Computed values

DFT-r2SCAN run on ErAl₃C₃ (P6₃/mmc) (remark: has imaginary modes; may be too low, without LO-TO splitting) finished: max. phonon frequency = 859 cm⁻¹
DFT-r2SCAN run on Zn₂SiO₄ (I4̄2m) finished: max. phonon frequency = 1000 cm⁻¹, highest zone-centre LO frequency = 1000 cm⁻¹, average phonon frequency = 426 cm⁻¹, TD derived from the average phonon frequency = 817 K, largest frequency gap in the phonon band structure = 216 cm⁻¹, zero-point energy correction = 79.2 meV atom⁻¹; vs observed: Zn2SiO4 (willemite, R-3): Debye temperature = 815 K (298 K, calorimetric, effective value from heat capacity at room temperature)
DFT-r2SCAN run on MgHfO₃ (R3c) finished: max. phonon frequency = 762 cm⁻¹, average phonon frequency = 367 cm⁻¹, TD derived from the average phonon frequency = 705 K, largest frequency gap in the phonon band structure = 130 cm⁻¹, zero-point energy correction = 68.3 meV atom⁻¹, cv at 298 K = 0.377 J g⁻¹ K⁻¹
DFT-r2SCAN run on BiSc₆O₁₂ (R3̄) (remark: may be too low, without LO-TO splitting) finished: max. phonon frequency = 661 cm⁻¹